First-principles data

With r2SCAN+rVV10 with HSE06 band edges, we obtain for a vertical BN/HfS2 heterostructure of monolayers a conduction band offset ΔE_c (positive if lower in HfS2) of 3.84 eV.
With r2SCAN+rVV10 with HSE06 band edges, we obtain for a vertical WTeSe/HfSe2 heterostructure of monolayers a conduction band offset ΔE_c (positive if lower in HfSe2) of 0.815 eV.
With r2SCAN+rVV10 with HSE06 band edges, we obtain for WSSe on MoS2 a conduction band offset ΔE_c (positive if lower in MoS2) of 0.810 eV.
With r2SCAN+rVV10 with HSE06 band edges, we obtain for PtTeS on HfSe2 a conduction band offset ΔE_c (positive if lower in HfSe2) of -0.443 eV.